{"compound": "K2UO4 (potassium uranate)", "space_group": "I4/mmm, No. 139", "system": "vanadium atom occupying a U lattice site, 1 in 5", "method": "PBEsol", "remark": "doubtful: a label or description may not fit the structure that was computed", "mean distance between the dopant and its 6 nearest neighbours [Å]": 2.158}
{"compound": "TiAu2Al (110)", "space_group": "Fm-3m, No. 225", "system": "6.8 Å film", "method": "EAM (force field)", "surface formation energy [J m⁻²]": 1.00}